Computed values

Formula & Symmetry & Theory & Remark & Result \\
\hline
hexagonal Zr$_{6}$HfSc & P$\bar{6}$m2 & PET-OMat-S (machine-learned potential) & - & formation energy from the elements -0.02 eV per atom \\
monoclinic Nb$_{2}$Ta$_{2}$CN$_{3}$ & Cm & SevenNet-l3i5 (machine-learned potential) & - & mean atomic volume 11.0 A^3/atom \\
tetragonal Nb$_{3}$V$_{5}$ & P4/mmm & PET-OMAD-S (machine-learned potential) & without LO-TO splitting & ω$_{max}$(Γ) 259 1/cm \\
rhombohedral Be$_{4}$HgSSe$_{4}$ & R3m & TPSS & - & theoretical E$_{g}$^dir 0.623 eV \\